Computed values

When AlH$_3$ on the Al-terminated (100) surface of RuAl is calculated with optB88-vdW//rev-vdW-DF2 (remark: the same calculation in rev-vdW-DF2 missed its lab check), the adsorption energy E$_{ads}$ (negative = bound) is -2.37 eV and the E$_f$ relative to Al(s) and H$_2$(g) is -1.17 eV.
When the gas-phase reaction WOBr4 + SiH4 → W(O)HBr3 + SiH3Br is calculated with transition-state theory on ωB97M-V//PBE0-D3(BJ) (remark: not checked against measurements), the log10 of the rate per molecule in s⁻¹ at a co-reactant partial pressure of 100 Pa and 200 °C is -5.4, the log10 of the rate per molecule in s⁻¹ at a co-reactant partial pressure of 100 Pa and 300 °C is -4.0 and the log10 of the rate per molecule in s⁻¹ at a co-reactant partial pressure of 100 Pa and 400 °C is -3.0.
When a Se atom (bonded to 2 H, and to Ir of the surface) of intact adsorbed H2Se on Ir(111), with a quarter layer of O in fcc hollows (2×2) (coverage 0.98 per nm²) is calculated with RPBE ΔSCF on r2SCAN+rVV10 geometries (remark: not checked against measurements), the Se 3d5/2 BE shift from Se with 2 bonded H neighbors in H$_2$Se vapor (WF of the adsorbate-free surface added) is -0.89 eV.
We ran rev-vdW-DF2 on CHCCH adsorbed on the (111) face of NiSi terminated by both nickel and silicon and already bearing 10.4 silicon adatoms per square nanometer (1.16 nm² cell) (remark: the surface itself rearranges) and found that its minimum adsorbate–surface C–Si distance is 1.91 Å, its d$_{max}$(C-H) within the adsorbate is 1.11 Å and its longest C-C bond length in the adsorbate is 1.50 Å.
We ran r2SCAN+rVV10 on NH2 adsorbed on bare Ge(100), with buckled dimers (p(2×2)) (coverage 0.78 per nm², intact) and found that its E$_{def}$,surf is 0.68 eV, its E$_{def}$(adsorbate) is 0.03 eV, its interaction energy of the strained adsorbate and surface in the distortion/interaction analysis is -3.47 eV, its ΔE$_c$,nl on adsorption (nonlocal dispersion term) is -0.10 eV, its ΔZPE of adsorption is 0.17 eV and its highest harmonic wavenumber of the adsorbate is 3594 1/cm.
We ran ωB97M-V//ωB97X-D3(BJ) on the reaction VO$_2$(OH)(g) → VO$_2$(g) + OH(g) (remark: not checked against measurements; unsure, as CCSD(T) disagrees) and found that its 0 K bond dissociation energy is 4.46 eV.
We ran r²SCAN on a near-interface V_Si in the Si(001)/SiO$_2$ system, interface model 3 (0.6 Å into the Si from interface 2, at a site bonded to 2 O + 2 Si) (remark: one site in one model; one charge is only metastable; includes a wider rearrangement of the stack; not converged with the cell's size; the same calculation in HSE06 missed its lab check) and found that its E(+2/+1) − E$_V$, with E$_V$ of Si is -1.44 eV, its E(+1/0) − E$_V$, with E$_V$ of Si is -0.06 eV, its E(0/-1) − E$_V$, with E$_V$ of Si is 1.50 eV and its E(0/-2) − E$_V$, with E$_V$ of Si is 1.13 eV.
When CHCHCCHCHCHC* dissociation into CCHCHCHC* and C$_2$H$_2$* on Rh(111) is calculated with harmonic transition-state theory on r2SCAN+rVV10//rev-vdW-DF2 (remark: the same calculation in rev-vdW-DF2 missed its lab check on barriers; the slab's lower magnetic state isn't used), the log10 k$_{fwd}$ (s⁻¹) at 200 °C is 1.9, the log10 k$_{fwd}$ (s⁻¹) at 300 °C is 4.0, the log10 k$_{fwd}$ (s⁻¹) at 400 °C is 5.5 and the common logarithm of the rate constant of the back reaction in s⁻¹ per site, at 300 °C and unit coverages is 2.1.
We ran transition-state theory on optB88-vdW//r2SCAN+rVV10 on the reaction HfCp2Cl2 → Hf(C5H5)2Cl* + Cl* (HfCp2Cl2 = dichlorobis(cyclopentadienyl)hafnium) at a full inhibitor layer of bis(dimethylamino)dimethylsilane (bound by SiMe2(NMe2)2 → SiC4H12N* + C2H6N*; 1.3 per nm²) on clean W(110) surface (1.48 nm² cell, gas at 10 Pa) (remark: not checked against measurements; its electronic state is in doubt; the inhibitors move aside, over an unknown barrier; with estimated vibrations) and found that its log10 k$_{fwd}$ (k$_{fwd}$ in s⁻¹, adsorbed reactant) at 250 °C is -0.6.
When the gas-phase ion-pair formation e⁻ + MgH(vinyl) → MgH⁺ + C2H3⁻ + e⁻ is calculated with CCSD(T)//ωB97X-D3(BJ) (remark: not checked against measurements), the thermochemical reaction threshold ΔE(0 K) is 9.35 eV.
When the gas-phase reaction [AlCl2(SMe)]2 → 2 AlCl2(SMe) is calculated with a collision-limit estimate on ωB97M-V//PBE0-D3(BJ) (remark: not checked against measurements), the log10(k∞,max/s⁻¹) at 200 °C is -2.4, the log10(k∞,max/s⁻¹) at 300 °C is 1.4 and the log10(k∞,max/s⁻¹) at 400 °C is 4.1.
When an O atom (of a hydroxyl; neighbours Zn at 1.98 Å (which has 4 O), Zn at 2.05 Å (4 O), Zn at 2.21 Å (4 O); H at 0.969 Å; 0.97 Å from the defect) at interstitial H (charge +1; as a hydroxyl; nearest metals Zn at 2.4 Å, Zn at 2.4 Å, Zn at 2.5 Å, Zn at 2.9 Å and Zn at 2.9 Å) in amorphous indium zinc oxide with an atomic In:Zn ratio of 1:3 is calculated with r²SCAN (remark: not checked against measurements; a learned potential made the glass; without the cell's charged background, about 0.2 eV higher per unit of positive charge; with the core hole its sign may differ), the O 1s BE shift (initial state only) vs. mean O BE of the defect-free film is 1.22 eV and the initial-state O 1s core-level binding energy shift relative to the same atom in the defect-free structure is 1.85 eV.
We ran rev-vdW-DF2 on B2* → 2 B* on Ru(10$\bar{1}$5) (remark: not checked against measurements) and found that its reaction energy at infinite separation of the adsorbed species is -0.84 eV.
When an O atom (bonded to 1 In and 2 Ga; 2.89 Å from the defect) at an O vacancy holding two H (charge 0; as two H on metals; the missing O was bonded to 1 In, 1 Ga and 1 Zn; nearest metals Ga at 1.7 Å, Zn at 1.8 Å, In at 2.7 Å, Zn at 2.8 Å and In at 3.5 Å) in reduced-density amorphous InGaZnO$_4$ (ρ = 5.24 g cm⁻³) is calculated with r²SCAN (remark: not checked against measurements; a learned potential made the glass; with the core hole its sign may differ), the O 1s BE shift (initial state only) vs. mean O BE of the defect-free film is 0.05 eV and the initial-state O 1s core-level binding energy shift relative to the same atom in the defect-free structure is -0.03 eV.
We ran r²SCAN on B on Si's site next to a vacancy of Ge in zinc-blende SiGe (space group F-43m) (an ordered alloy, net spin 0 μB at charge -1 and 1 μB at charge -2) (remark: the same atoms are lower as another defect; the spin is unsure; the pair isn't bound at some charges; one charge would lose its carrier to a band) and found that its mass-weighted displacement ΔQ between charge states -1 and -2 is 4.75 amu^½ Å and its maximum atomic displacement between charge states -1 and -2 is 0.44 Å.
We ran r2SCAN ΔSCF on HSE06 geometries on a Si atom (bonded to 3 O at 1.62 to 1.64 Å and 1 C at 1.87 Å; 3.2 Å from the defect's centre; 1.2 Å into the amorphous SiO2 from the interface at the C face (000-1) of 4H-SiC) at interstitial H (charge 0; spin moment 1 μB; 0.3 Å into the amorphous SiO2 from the interface at the C face (000-1) of 4H-SiC) in a stack of SiO$_2$ on polar 4H-SiC surfaces (remark: atoms' shifts narrowly missed their lab check; one small model of the interface; the mean of any spin-split line; the frozen core made Si's shifts 12% too large in test molecules) and found that its E$_B$(Si 2p, with defect) − E$_B$(Si 2p, same atom without defect) is 0.03 eV.
When trimethylaluminium adsorbed on a full inhibitor layer of acetic acid (bound by AcOH + OH* → C2H3O2* + H2O; 5.4 per nm²), less one molecule per cell, on OH-terminated amorphous Al$_2$O$_3$ (7.2 OH nm⁻²) (1.11 nm² cell) is calculated with transition-state theory on HSE06-D3(BJ)//r2SCAN+rVV10 (remark: not checked against measurements; one patch of a glass that a learned potential made; the reference layer relaxed to a lower form; the slab has a lower form; with estimated vibrations), the Arrhenius E$_a$ for molecular desorption at 250 °C is 1.45 eV, the log10 of the rate constant for non-dissociative desorption in s⁻¹ at 150 °C is 2.1, the log10 of the rate constant for non-dissociative desorption in s⁻¹ at 250 °C is 5.4 and the log10 of the rate constant for non-dissociative desorption in s⁻¹ at 350 °C is 7.7.
When Si–N bond cleavage by aqueous OH⁻ in the silicon nitride cluster model Si(NH$_2$)$_2$F-NH$_2$ (3 further explicit waters, etchant at 1 mol/L, associative path) is calculated with ωB97M-V/C-PCM//B3LYP-D4 (remark: this method missed its lab check; in ωB97M-V/SMD it lies below a neighboring minimum, so is no barrier from that side), the free energy of the third activated complex (H transfer) relative to the sum of the individual reactant free energies at 25 °C is 1.0 kJ mol⁻¹ and the G(TS4) − G(separated reactants) for Si-N cleavage at 25 °C is -1.9 kJ mol⁻¹.
When the reaction H(g) → H(surface) on initially bare Pt(111), after adsorbing 15.0 H per nm² (0.80 nm² cell) is calculated with r2SCAN+rVV10 (remark: this method missed its lab check; a rebuilt layer, which a real surface needn't reach; r2SCAN+rVV10's magnetism here may be an artefact), the coverage-averaged reaction energy, 0 → this coverage is -2.81 eV.
When O vacancy near the amorphous HfO$_2$/amorphous In$_3$GaZn$_2$O$_8$ interface (5.5 Å into the amorphous In3GaZn2O8 from interface 2, at a site bonded to 1 Ga + 1 In + 1 Zn) is calculated with HSE06 (remark: one site in one model), the net spin moment, q = 0 is 0.00 Bohr magnetons and the shortest distance between neighboring atoms across the vacancy, Zn-In, charge state 0 is 2.77 Å.
When a free pair of neutral niobium and molybdenum atoms (lowest electronic state found, relative to the separate atoms) is calculated with scalar-relativistic LDA (remark: not checked against measurements), the interatomic potential at 0.7 Å is 833.8 eV, the interatomic potential at 0.8 Å is 502.8 eV, the interatomic potential at 0.9 Å is 298.0 eV, the interatomic potential at 1 Å is 175.0 eV, the interatomic potential at 1.1 Å is 101.9 eV and the interatomic potential at 1.2 Å is 57.91 eV.
We ran ωB97X-D3(BJ) on gaseous SH(OiPr)⁻ (doublet, anion of: hydrido(isopropoxo)sulfur) and found that its S–H interatomic distance (central atom to ligand) is 1.339 Å, its d(S–O) is 2.375 Å and its H–S–O angle is 80 deg.
We ran CCSD(T)//ωB97X-D3(BJ) on the OsF⁻ + O dissociation channel of electron attachment to an isolated OsOF molecule (remark: not checked against measurements; some of this molecule's thresholds have a large triples correction) and found that its thermochemical reaction threshold ΔE(0 K) is 4.26 eV.
When Cu on Zn's site in wurtzite ZnO (space group P63mc) (charge +1, spin 1, about C1 symmetry, nucleus: Zn with 4 O at 1.95 to 2.04 Å, 3.21 Å from the atom with the most spin, mean of 3 alike) is calculated with HSE06 (remark: the isotropic part lacks core polarization), the ⁶⁷Zn principal hyperfine coupling constant (smallest in magnitude) is -2.65 MHz, the middle ⁶⁷Zn A-tensor principal value (ordered by magnitude) is -3.33 MHz and the largest-magnitude principal value of the ⁶⁷Zn hyperfine tensor is -4.08 MHz.